{"formula": "amorphous Al0.9P0.1O1.6 on Ge", "xc": "r2SCAN", "remark": "a learned potential made the glass; this method failed its lab check", "mass density of the insulator [g/cm³]": 2.654, "ion-clamped dielectric constant of the insulator": 2.449}
{"formula": "UMn2Si2", "sg": "No. 139", "xc": "r2SCAN", "unscreened Drude plasma frequency ħω_p [eV]": 1.81, "position of the lowest plasmon resonance [eV]": 16.83, "solar absorptance at zero transmittance [%]": 47, "daylight transmittance of a 10 nm film [%]": 27, "mean imaginary part of the interband dielectric function from 800 to 2500 nm": 35}
{"formula": "La3Au2In", "sg": "P4/mmm", "xc": "r2SCAN", "electric field gradient (EFG) V_zz at gold nuclei [×10²¹ V/m²]": 1.83, "Au quadrupolar asymmetry parameter η_Q": 0.00, "abs(C_Q) for Au [MHz]": 24.2, "frequency of the uppermost Au NQR line [MHz]": 12.1}
{"formula": "CsHg2InCl8", "sg": "P-1", "xc": "r2SCAN+rVV10", "electric field gradient (EFG) V_zz at mercury nuclei [×10²¹ V/m²]": -45.2, "Hg quadrupolar asymmetry parameter η_Q": 0.28}
{"formula": "BaMo2O2(P2O7)2", "sg": "No. 14", "case": "at a temperature of 300 K", "xc": "r2SCAN+U", "four-phonon percentage of the total scattering rate of heat-carrying phonons": 13, "wave-like tunneling share of κ_L in percent": 28}
{"formula": "Cs3SrHg2F9", "sg": "No. 164", "xc": "r2SCAN", "electric field gradient (EFG) V_zz at mercury nuclei [×10²¹ V/m²]": 0.43, "Hg quadrupolar asymmetry parameter η_Q": 0.00}
{"formula": "La3ScO6", "sg": "No. 148", "xc": "r2SCAN", "electron-polaron mass m_pol [m_0]": 1.3}
{"formula": "RaMn2Sb2", "sg": "I4/mmm", "xc": "r2SCAN", "Neel temperature [K]": 329, "magnetic ordering temperature in the mean-field approximation [K]": 747, "bandwidth of spin-wave excitations [meV]": 84, "spin-wave velocity along the slowest direction [km/s]": 23}
{"formula": "Li5AlO4", "sg": "Pbca", "case": "Ho on Li's site, site 8c at 0.17 0.62 0.61, in the growth that favours it most", "xc": "r2SCAN with HSE06 band edges", "remark": "further charges may be stable", "formation energy with the Fermi level at midgap [eV]": 0.53}
{"formula": "Pd5AuIn6", "sg": "No. 65", "case": "197Au Mössbauer parameters", "xc": "r2SCAN", "Mössbauer quadrupole splitting of gold [mm/s]": 0.23}
{"formula": "Rb4OsO4", "sg": "No. 87", "xc": "r2SCAN", "electric field gradient (EFG) V_zz at osmium nuclei [×10²¹ V/m²]": 29.9, "Os quadrupolar asymmetry parameter η_Q": 0.00}
{"formula": "L12-ordered CrPt3", "xc": "r2SCAN0", "ΔE_f [eV atom⁻¹]": -0.38}
{"formula": "RbUS2", "sg": "No. 166", "xc": "r2SCAN+rVV10", "N(E_F) [per eV per atom]": 0.15}
{"formula": "neodymium disulfide", "sg": "No. 129", "xc": "r2SCAN", "daylight transmittance of a 10 nm film [%]": 73}
{"formula": "CoMnS4", "sg": "No. 14", "xc": "r2SCAN", "Curie temperature [K]": 378, "magnetic ordering temperature in the mean-field approximation [K]": 482, "asymptotic Curie temperature [K]": -540, "bandwidth of spin-wave excitations [meV]": 114, "spin wave stiffness D [meV Å²]": 852, "exchange stiffness A [pJ/m]": 7.2}
{"formula": "Fe2Co2NiIrAl2", "sg": "No. 115", "case": "193Ir Mössbauer parameters", "xc": "r2SCAN", "Mössbauer quadrupole splitting of iridium [mm/s]": -0.54, "electric field gradient (EFG) V_zz at iridium nuclei [×10²¹ V/m²]": -3.53, "Ir quadrupolar asymmetry parameter η_Q": 0.00}
{"formula": "Cu3AsO4", "sg": "No. 121", "xc": "HSE06 + SOC", "undoped Seebeck coefficient α at 300 K (scattering rate ∝ DOS) [μV/K]": -625, "undoped Seebeck coefficient α at 600 K (scattering rate ∝ DOS) [μV/K]": -282, "undoped Seebeck coefficient α at 900 K (scattering rate ∝ DOS) [μV/K]": -180}
{"formula": "ordered Ta2.5Nb0.5Ir", "sg": "No. 115", "case": "193Ir Mössbauer parameters", "xc": "r2SCAN", "Mössbauer quadrupole splitting of iridium [mm/s]": 0.35, "electric field gradient (EFG) V_zz at iridium nuclei [×10²¹ V/m²]": 2.09, "Ir quadrupolar asymmetry parameter η_Q": 0.73}
{"formula": "R3m GeTe(11-20) on Pnnm RuSb2(010)", "xc": "r2SCAN+rVV10 with HSE06 band edges", "remark": "this method missed its lab check", "VBO (GeTe relative to RuSb2) [eV]": 0.48}
{"formula": "YMgPt2Al2", "sg": "No. 164", "xc": "r2SCAN", "electric field gradient (EFG) V_zz at platinum nuclei [×10²¹ V/m²]": 22.5, "Pt quadrupolar asymmetry parameter η_Q": 0.00}
{"formula": "Mn2AuC", "sg": "No. 194", "xc": "r2SCAN + SOC", "orbital moment per Mn atom (M ∥ c) [μB]": 0.013, "orbital moment per C atom (M ∥ c) [μB]": 0.000, "orbital magnetic moment of manganese with spins along the a axis [μB]": -0.012, "orbital magnetic moment of carbon with spins along the a axis [μB]": -0.002}
{"formula": "CsMn2P6O18", "sg": "No. 2", "xc": "r2SCAN+U shifted to the HSE06 gap", "refractive index at 589 nm": 1.97, "photon energy at which the direct absorption coefficient reaches 10 μm⁻¹ [eV]": 2.05, "α at 589 nm (direct transitions only) [per μm]": 27}
{"formula": "NbCrIr6", "sg": "No. 187", "xc": "r2SCAN", "asymptotic Curie temperature [K]": 166, "maximum spin wave speed c_max [km/s]": 40}
{"formula": "CsOH", "sg": "Pnma", "case": "electrons", "xc": "HSE06 + SOC", "maximum PF/τ at 300 K with a Seebeck coefficient of at least 100 μV/K in magnitude [×10¹⁰ W/(m K² s)]": 2.6, "maximum PF/τ at 600 K with a Seebeck coefficient of at least 100 μV/K in magnitude [×10¹⁰ W/(m K² s)]": 19}
{"formula": "LaCu2F8", "sg": "C2", "xc": "r2SCAN", "μ_0M [T]": 0.25, "Fermi-level spin polarization [%]": -100}
{"formula": "LiNbO3-type magnesium metastannate", "case": "vanadium-on-tin substitution", "xc": "r2SCAN with HSE06 band edges", "charge-state transition level (0/-) under the CBM [eV]": 0.38}
{"formula": "antimony trisulfide", "sg": "No. 12", "xc": "r2SCAN + SOC", "remark": "The undoped crystal's own electrons and holes change the coefficient by 10 μV/K or more up to 10¹⁸ per cm³ at 900 K, and the second set's often at heavier doping and lower temperature too. Those values hang on the gap, and on giving electrons and holes the same relaxation time. r2SCAN usually makes a gap too narrow. HSE06 gives these bands a gap of 1.69 eV", "relaxation-time-normalized electrical conductivity of the undoped crystal at 600 K [×10¹⁸ per Ω m s]": 3.2e-05}
{"formula": "Mg2CdTe3", "sg": "Cc", "xc": "r2SCAN+rVV10", "F_vib(200 K) [meV/atom]": -8}
{"formula": "TiN(001)–B-ended Ta2B(001) (CuAl2 structure) interface", "xc": "r2SCAN+rVV10", "wetting angle [degrees]": 37}
{"formula": "Y3Zr3CuTe2", "sg": "No. 189", "xc": "r2SCAN", "asymptotic Curie temperature [K]": 9.8}
{"formula": "V3Rh4Pt", "sg": "No. 51", "xc": "r2SCAN", "electric field gradient (EFG) V_zz at platinum nuclei [×10²¹ V/m²]": -9.39, "Pt quadrupolar asymmetry parameter η_Q": 0.13}
{"formula": "Sr3InRhO6", "sg": "No. 167", "case": "magnesium-on-indium substitution, under the most favorable growth conditions for the defect", "xc": "r2SCAN with HSE06 band edges", "remark": "further charges may be stable", "E_f(q = 0, E_F = E_VBM) [eV]": 0.34, "E_f(q = -1, E_F = E_VBM) [eV]": 1.32}